{"formula": "Ta5Pt", "sg": "Cmmm", "xc": "HSE06", "remark": "without LO-TO splitting", "highest Γ-point phonon frequency [cm^-1]": 185}
{"formula": "Tl2H2I3Br", "sg": "Fmm2", "xc": "MS1", "computed minimum direct band gap [eV]": 2.498}
{"formula": "ZnGa2STe2Se", "sg": "P1", "case": "-1.6% biaxial strain in the (100) plane", "xc": "HSE06", "computed minimum direct band gap [eV]": 1.900}
{"formula": "KLiZnTe2", "sg": "Cm", "xc": "r2SCAN", "lattice constant a [Å]": 7.832, "unit-cell parameter b [Å]": 4.529, "lattice constant c [Å]": 8.302, "theoretical density [g cm⁻³]": 4.135, "average nearest-neighbor distance [Å]": 2.833, "average bond length from Zn to its 4 closest atoms [Å]": 2.744}
{"formula": "Li5CuO4", "sg": "C2/m", "xc": "HSE06", "V/N [Å³/atom]": 9}
{"formula": "Nb8AlGaGe2", "sg": "P422", "xc": "PET-MAD-S 1.6 (machine-learned potential)", "Voigt–Reuss–Hill shear modulus [GPa]": 100.7, "E_VRH [GPa]": 249.9, "C11 [GPa]": 270.3, "C12 [GPa]": 102.0, "C13 [GPa]": 104.5, "C33 [GPa]": 284.9}
{"formula": "ZnPt2Ga", "sg": "I4/mmm", "xc": "PBEsol", "E_f [eV per atom]": -0.6}
{"formula": "Cs2AgGaCl6", "sg": "Fm-3m", "xc": "r2SCAN", "V/N [Å³/atom]": 27}
{"formula": "Mg4SeTe3", "sg": "R3m", "case": "-2.4% biaxial strain in the (0001) plane, other dimensions held", "xc": "r2SCAN", "static relative permittivity": 7}
{"formula": "BaScF5", "sg": "P4/mmm", "xc": "RPA@r²SCAN", "E_f [eV per atom]": -4.1}
{"formula": "LaZnPO", "sg": "R-3m", "xc": "PBEsol", "hole conductivity effective mass (directional harmonic mean) [m_0]": 0.414, "Voigt–Reuss–Hill shear modulus [GPa]": 53.10, "E_VRH [GPa]": 135.6, "C11 [GPa]": 184.8, "C12 [GPa]": 72.33}
{"formula": "HfZrRh2P2", "sg": "R3m", "xc": "HSE06", "CBM effective mass [m_0]": 0.31}
{"formula": "W5Al", "sg": "P4/mmm", "xc": "WC", "density of states within about 0.2 eV of the Fermi energy [states/eV per atom]": 1.002}
{"formula": "InGaAlP3", "sg": "C222_1", "case": "on the lattice of InGaAlAs3", "xc": "DD-PBE0+SOC", "computed band gap [eV]": 1.5}
{"formula": "Nb3TiCN2", "sg": "Immm", "xc": "MACE-MPA-0 (machine-learned potential)", "remark": "without LO-TO splitting", "highest Γ-point phonon frequency [cm^-1]": 619}
{"formula": "MgY2F8", "sg": "C2/m", "case": "+3% uniaxial strain along [010], other dimensions held", "xc": "revPBE0", "computed minimum direct band gap [eV]": 10.42}
{"formula": "ZrRhPdAl", "sg": "I-4m2", "xc": "r2SCAN", "density of states within about 0.2 eV of the Fermi energy [states/eV per atom]": 0.340, "Fermi-surface average of v_F [10⁵ m/s]": 2.886, "directionally averaged bare plasma frequency [eV]": 2.012, "basal-plane Drude plasma energy ħω_p [eV]": 1.767, "c-axis Drude plasma frequency [eV]": 2.430, "ρ × λ (directional average) [10⁻¹⁶ Ω m²]": 42.77}
{"formula": "LiCdAs", "sg": "P6_3mc", "xc": "PET-OMAD-S (machine-learned potential)", "lowest ω_opt(Γ) (< 0 if imaginary) [cm^-1]": 52.63}
{"formula": "SrBi2HfO6", "sg": "R3", "xc": "PBEsol", "computed minimum direct band gap [eV]": 3.122}
{"formula": "RbSnInCl6", "sg": "P312", "xc": "HSE06", "C44 [GPa]": 5.20, "VRH Poisson's ratio": 0.376, "longitudinal wave velocity of the polycrystalline aggregate [km s⁻¹]": 2.498, "transverse elastic wave velocity in the polycrystal [km s⁻¹]": 1.114, "Debye temperature from elastic wave velocities [K]": 114.7}
{"formula": "Ti2VAu", "sg": "P4/mmm", "xc": "PBEsol", "C33 [GPa]": 193.0, "C44 [GPa]": 71.16, "directionally averaged bare plasma frequency [eV]": 4.898, "basal-plane Drude plasma energy ħω_p [eV]": 5.221, "c-axis Drude plasma frequency [eV]": 4.180, "ρ × λ (directional average) [10⁻¹⁶ Ω m²]": 8.124}
{"formula": "NaSbTi2O6", "sg": "C2/m", "xc": "DD-PBE0", "computed band gap [eV]": 3.5}
{"formula": "NaAcTe2", "sg": "P6_3/mmc", "xc": "PET-MAD-S 1.6 (machine-learned potential)", "C44 [GPa]": 3.85, "VRH Poisson's ratio": 0.337, "longitudinal wave velocity of the polycrystalline aggregate [km s⁻¹]": 2.598, "transverse elastic wave velocity in the polycrystal [km s⁻¹]": 1.290, "Debye temperature from elastic wave velocities [K]": 129.0}
{"formula": "CTi2", "sg": "P-3m1", "xc": "HSE06", "density of states within about 0.4 eV of the Fermi energy [states/eV per atom]": 0.511}